RuBiSe (P21/c); r2SCAN (remark: without LO-TO splitting); highest-frequency Γ mode without LO–TO splitting: 272 cm^-1
Cd$_2$GaN$_4$P (Pmn2$_1$); PBEsol; electron band mass: 0.22 m_0
CaO$_8$SnSrTi$_2$ (Cm); PBEsol; theoretical E$_g$ (direct): 3.132 eV
MgTlInZnF6 (F-43m); HISS+SOC; Voigt–Reuss–Hill shear modulus: 34.83 GPa; polycrystalline Young's modulus (Hill): 91.18 GPa; largest normal-mode wavenumber at the simulation cell's Brillouin-zone center: 463.6 cm^-1; ΔE$_{mix}$ vs. Fm$\bar{3}$m MgTl$_2$ZnF$_6$ and Fm$\bar{3}$m MgIn$_2$ZnF$_6$: -0.134 meV atom⁻¹; ν (Hill average): 0.309; longitudinal sound velocity v$_l$ (polycrystalline): 4.487 km s⁻¹
Al$_5$InP$_3$Sb$_3$ (P3m1); r2SCAN; lowest zone-center optical phonon frequency (negative if imaginary): 30.84 cm^-1
BiLiS$_2$ (R$\bar{3}$m), ε$_{biax}$ = +0.75% in the (0001) plane; GW (G0W0@PBE); theoretical band gap: 1.94 eV
As$_2$BaIrNi (I$\bar{4}$m2); v2-sregTM; DOS within ~0.2 eV of E$_F$: 0.919 states/eV per atom
VCu2 (Cmcm); r2SCAN (remark: without LO-TO splitting); highest-frequency Γ mode without LO–TO splitting: 286 cm^-1
Hf$_3$N$_4$Ta (P$\bar{6}$m2); r2SCAN+SOC; DOS within ~0.2 eV of E$_F$: 0.331 states/eV per atom
Br$_2$GaI (P6$_3$/mmc), ε$_{biax}$ = -1.5% in the (11$\bar{2}$0) plane; LDA (remark: doubtful: it relaxed to a cell whose proportions differ from the given one's by over 8%); energy difference ΔE with respect to the unstrained lattice: 1.222 meV atom⁻¹; half-trace of the in-plane stress tensor (compression negative): -0.303 GPa
Al$_5$In$_2$P$_3$Sb$_4$ (R3m); vdW-DF3-opt2 (remark: doubtful: it includes the strain energy of another functional's geometry); E$_{form}$: -0.22 eV/atom
CGe$_3$ (R$\bar{3}$m), +2.4% biaxial strain parallel to (0001), zero out-of-plane strain; MACE-MPA-0 (machine-learned potential); energy difference ΔE with respect to the unstrained lattice: 8.948 meV atom⁻¹; half-trace of the in-plane stress tensor (compression negative): 3.374 GPa